Calculated properties

| Crystal | Space group | Case | Theory | Remark | Result |
|---|---|---|---|---|---|
| OH⁻ attack on Si(SiH3)3–F (molecular model of silicon after a halogen etch) in water with rupture of the Si–F bond | - | 2 further explicit waters, etchant at 1 mol/L, associative path | r²SCAN-D4/SMD//B3LYP-D4 | this method missed its lab check; no saddle was found, so a constrained structure stands in for it; in ωB97M-V/SMD it lies below a neighboring minimum, so is no barrier from that side | ΔG_TS1 referenced to the separate reactants (Si–O bond making and H transfer, T = 25 °C) 33.0 kJ mol⁻¹ |
| bare W(110) | - | reaction Hf(NEtMe)4 → C12H31HfN4* + H* (by C-H scission; Hf(NEtMe)4 = tetrakis(ethylmethylamido)hafnium) at a full inhibitor layer of acetylacetone (enol) (bound by Hacac → C5H7O2* + ½ H2; 2.7 per nm²), less one molecule per cell,, 1.48 nm² cell, gas at 10 Pa | transition-state theory on optB88-vdW//r²SCAN+rVV10 | not checked against measurements; an unconfirmed saddle; with estimated vibrations | Arrhenius activation energy at 250 °C, relative to the adsorbed state 0.55 eV; log10(k/s⁻¹) from the adsorbed state at 250 °C 4.1; log10 of the reactive sticking coefficient at 250 °C -5.6 |
| polar orthorhombic (Pca21) ZrO2 with Y on 6.25% of the cation sites and Ta on 6.25% of the cation sites | - | (001) film at -2% biaxial strain, one quasi-random Zr28Y2Ta2O64 cell, lowest unconstrained path found for polarization reversal in 32 formula units | r²SCAN+rVV10 | not checked against measurements | polarization switching barrier 30.1 meV per formula unit |
| amorphous-phase InGaZnO4 | - | In atom (bonded to 5 O; 3.58 Å from the defect) at an O vacancy holding one H (charge -1; as H on metal; the missing O was bonded to 2 In and 1 Ga; nearest metals Ga at 2.1 Å, Ga at 2.3 Å, In at 2.6 Å, In at 2.8 Å and In at 3.5 Å) | DFT-r2SCAN | such values missed their lab check, which had only other elements; a learned potential made the glass; it may ionize in a larger cell; metals trap two of the electrons, and in HSE06 such forms are almost never as stable as charge +1 | C_Q(¹¹⁵In) 124 MHz; EFG tensor asymmetry 0.61 |
| SiHCH3* → CH3* + SiH* on Si-terminated NbSi2(10-12) | - | - | RPBE//rev-vdW-DF2 | - | activation energy from the adsorbed reactant 1.17 eV |
| an O vacancy in amorphous In-Zn oxide (In:Zn = 2:1) | - | 168-atom sample no. 2 | HSE06 + transition-state theory with r²SCAN prefactors | a learned potential made the glass; not checked against measurements | log₁₀(D / cm² s⁻¹) in charge state +2 at 100 °C -15.1; log₁₀(D / cm² s⁻¹) in charge state +2 at 200 °C -12.1; log₁₀(D / cm² s⁻¹) in charge state +2 at 300 °C -10.2; log₁₀(D / cm² s⁻¹) in charge state +2 at 400 °C -8.9 |
| gas-phase reaction Al(CH2CHCH2)(CH3)2 → Al(CH2CHCH2)(CH3) + CH3 | - | - | a collision-limit estimate on ωB97M-V//PBE0-D3(BJ) with Lindemann falloff | not checked against measurements | log10 of the upper limit to the rate constant in s⁻¹ at 300 °C in 100 Pa of N2 -13.6 |
| gas-phase ligand exchange Nb((CH3)3CN)(N(CH3)2)3 + AlCl3 → Nb((CH3)3CN)(N(CH3)2)2Cl + Al(N(CH3)2)Cl2 | - | - | ωB97X-D3(BJ) | - | first reactant's reacting Nb–N bond length 2.00 angstrom; Mayer bond order in reactant 1 of the Nb–N bond involved in the reaction 0.85; q_Hirshfeld(Nb) in the first reactant 0.78 e; Al–Cl bond length (reacting bond, second reactant) 2.07 angstrom; Mayer bond index for the Al-Cl bond that reacts in the second reactant 1.27; aluminum partial charge in reactant 2 (Hirshfeld scheme) 0.54 e |
| bare (-111) surface of the monoclinic polymorph of ZrO2 | - | ordered monolayer of the amine C4H11N (R-NH2 → RNH2*, R = butyl) | rev-vdW-DF2 | not checked against measurements; a small difference, which magnifies errors | differential reaction energy per molecule from 2.25 to 4.51 molecules/nm² (negative = favorable) -1.0 eV |
| amorphous HfO2 surface at a coverage of 6.7 OH per nm² | - | Mg atom (bonded to 6 C, and to 2 O of the surface) of intact adsorbed MgCp2, coverage 0.84 per nm² | PBEsol ΔSCF on r²SCAN+rVV10 geometries | its lab check passed, but had no case like this; one small patch, and a learned potential made the glass; partly dissociated, with a bond stretched by over 18%; its calibration, in a metal, may not carry over | Mg 2p3/2 core ionization energy (relative to the vacuum level of the surface with no adsorbate, calibrated using one experimental peak) 54.43 eV |
| MoN | Pnma | substitutional Cu impurity at the N site, rich limits set by the pure elements or spontaneous vacancies, ignoring other compounds | PBEsol on r²SCAN geometries | not checked against measurements; the perfect host can distort, which makes this less sure | heat of solution of bulk copper at the Mo-rich limit 3.41 eV; heat of solution of bulk copper at the N-rich limit 4.48 eV |
| clean Mo(110) single-crystal surface | - | ordered monolayer of the carboxylic acid C13H10O2 (R-COOH → RCOO* + ½ H2, R = biphenyl-4-yl), 4.09 molecules per nm², 2 per cell | rev-vdW-DF2 | this kind of calculation missed its lab check; such changes were mostly too negative; a carboxylate has bent over, and binds through its carbon too | Φ_coated − Φ_uncoated -0.94 eV |
| Mo(PF3)3 adsorbed on Si-terminated tetragonal MoSi2(112) | - | - | r²SCAN+rVV10//rev-vdW-DF2 | the same calculation in rev-vdW-DF2 missed its lab check | ΔE_form (ref. Mo(s), HF(g), PH3(g), H2(g)) -8.31 eV |
| Ir(111) slab with a p(2×2) array of O adatoms in threefold fcc positions (¼ monolayer) | - | Cl atom (bonded to Hf, and to Ir of the surface; one of 2 alike) of intact adsorbed HfCl4, coverage 0.98 per nm² | r²SCAN on r²SCAN+rVV10 geometries | - | Cl Bader charge (ground state) -0.51 e; Q_Bader of Cl (final state, incl. core-hole charge) 0.01 e; change in adsorbate Bader electron population from the ground state to the core-hole state (overestimates electron transfer) 0.53 |
| two-atom system of uncharged Mg and S in free space | - | lowest electronic state found, relative to the separate atoms | scalar-relativistic MP2 | not checked against measurements | interaction potential at an internuclear distance of 1.5 Å 5.474 eV; interaction potential at an internuclear distance of 1.6 Å 2.436 eV; interaction potential at an internuclear distance of 1.8 Å -0.941 eV; interaction potential at an internuclear distance of 2 Å -2.152 eV |
| bare Cu(111) | - | reaction Ru(dmbd)(CO)3 → Ru(dmbd)(CO)2* + CO* (Ru(dmbd)(CO)3 = tricarbonyl(2,3-dimethylbutadiene)ruthenium) at a full inhibitor layer of butanethiol (bound by BuSH → C4H9S* + ½ H2; 6.1 per nm²), 1.48 nm² cell, gas at 10 Pa | transition-state theory on optB88-vdW//r²SCAN+rVV10 | not checked against measurements; a surface atom is drawn up, over an unknown barrier; from a constrained structure, not a true saddle; the final products' energy is unknown; with estimated vibrations | common logarithm of the net per-site reaction rate in s⁻¹ at 150 °C, competition from other reactions ignored -49.9; common logarithm of the net per-site reaction rate in s⁻¹ at 250 °C, competition from other reactions ignored -41.1; common logarithm of the net per-site reaction rate in s⁻¹ at 350 °C, competition from other reactions ignored -35.0 |
| PPtY | P-6m2 | r2SCAN structure | r²SCAN + Boltzmann transport with a constant mean free path | this method missed its lab check; a component's sign depends on the scattering that is assumed | weak-field ordinary Hall coefficient at 295 K with the magnetic field along the a axis -1.03 ×10⁻¹⁰ m³/C; ordinary Hall resistivity per unit field ρ_H/B at 295 K for weak B along c (negative for electron-like conduction) 11.4 ×10⁻¹⁰ m³/C; direction-averaged ordinary low-field Hall coefficient R_H at 295 K (negative for electrons) 3.12 ×10⁻¹⁰ m³/C |
| amorphous In-Zn mixed oxide with a molar In-to-Zn ratio of 1:3 | - | O atom (neighbours Zn at 1.97 Å (which has 4 O), Zn at 1.99 Å (4 O), Zn at 2.00 Å (4 O), Zn at 2.06 Å (4 O); 2.39 Å from the defect) at interstitial H (charge 0; as H on metal; nearest metals Zn at 1.7 Å, Zn at 2.0 Å, Zn at 2.0 Å, Zn at 2.7 Å and Zn at 3.1 Å) | DFT-r2SCAN | a learned potential made the glass; the structure isn't a minimum in HSE06; this form is never the stable one in HSE06 | ¹⁷O a_iso -39.8 MHz; ¹⁷O hyperfine coupling A_xx (smallest-magnitude principal value) -25.4 MHz; intermediate-magnitude principal value of the ¹⁷O hyperfine tensor -25.6 MHz; ¹⁷O hyperfine coupling A_zz (largest-magnitude principal value) -68.4 MHz |
| amorphous In-Ga-Zn oxide (In:Ga:Zn = 1:3:6) | - | In atom (bonded to 5 O; 3.65 Å from the defect) at an O vacancy holding one H (charge -1; as H on metal; the missing O was bonded to 1 Ga and 2 Zn; nearest metals Ga at 1.5 Å, Zn at 1.7 Å, Zn at 1.8 Å, Zn at 2.7 Å and Ga at 3.3 Å) | DFT-r2SCAN | not checked against measurements; a learned potential made the glass; metals trap two of the electrons, and in HSE06 such forms are almost never as stable as charge +1; without the cell's charged background, about 0.2 eV higher per unit of positive charge; with the core hole its sign may differ | initial-state indium 1s core-electron binding energy minus its mean value in the film without defects 0.03 eV; change in the atom's initial-state In 1s binding energy on introducing the defect -0.19 eV |
| AlClI2/θ-CuAl2(001) (Al-terminated) | - | - | rev-vdW-DF2 | - | adsorption-induced change in zero-point energy 0.01 eV; Bader charge on the adsorbate (net) -1.12 e; work-function difference between the surface with and without the adsorbate, one adsorbate per 1.46 nm² 0.64 eV; largest harmonic frequency of the adsorbed species 492 cm⁻¹ |
| Au3Hf | Pmmn | r2SCAN structure, axes a < c < b | LAK | - | (ρ₀λ)_a, constant mean free path 16.0 ×10⁻¹⁶ Ω m²; ρ₀λ product along b (constant mean free path approximation) 9.50 ×10⁻¹⁶ Ω m²; product of bulk resistivity and electron mean free path for current along c, with constant mean free path 21.9 ×10⁻¹⁶ Ω m²; ratio λ/⟨σ⟩ of mean free path to direction-averaged conductivity (constant λ) 14.1 ×10⁻¹⁶ Ω m² |
| TiCl4 adsorption on clean Ia-3 Y2O3(111) | - | coverage 0.52 per nm², reacted: split into TiCl3 (on O) and Cl (on Y), 1 Ti-Cl bond opened | rev-vdW-DF2//r²SCAN+rVV10 | not checked against measurements; other products may be lower | reactive adsorption energy from the gas (negative if exothermic) -3.41 eV |
| model ruthenium native oxide, disordered RuO2 on Ru(0001), OH density 3.8 per nm² | - | reaction [C4H9S]* + Ru(tmm)(CO)3 → [C4H9S]Ru(tmm)(CO)2* + CO (Ru(tmm)(CO)3 = tricarbonyl(trimethylenemethane)ruthenium) at a full inhibitor layer of butanethiol (bound by BuSH + OH* → C4H9S* + H2O; 3.8 per nm²), less one molecule per cell,, 1.57 nm² cell, gas at 10 Pa | transition-state theory on rev-vdW-DF2//r²SCAN+rVV10 | not checked against measurements; its electronic state is in doubt; one patch of a glass that a learned potential made; the reference layer relaxed to a lower form; with estimated vibrations | E_A (Arrhenius) for volatile product desorption at 250 °C 0.23 eV; common logarithm of k_des in s⁻¹ for the volatile product at 250 °C 12.4 |
| the aqueous cleavage of the Si-Si bond of SiH(OSiH3)2-SiH3 (a cluster model of silicon's native oxide) by F⁻ | - | 3 further explicit waters, etchant at 1 mol/L, associative path | LC-ωPBE-D3(BJ)/SMD//B3LYP-D4 | this method missed its lab check; the change with temperature is unreliable; B3LYP-D4 and ωB97M-V disagree, so the saddle may be misplaced | log10 of the per-bond transition state theory rate in s⁻¹ at 80 °C in 1 M etchant -0.1 |